DFT results

With HSE06 hybrid DFT, we obtain for Al₂InAs₃ [#36] a theoretical band gap of 2.06 eV.
With HSE06+D4, we obtain for Hg2ZnS2Se [P3m1] a theoretical band gap of 0.43 eV.
With SCAN, we obtain for a two-dimensional structure of MoW₂S₆ [#8] (1-layer) a theoretical band gap of 1.80 eV.
With PBE0@PBE, we obtain for the (11-20) surface of ZrSiC2 [P3m1] (6.6 Å film) a theoretical band gap of 1.53 eV.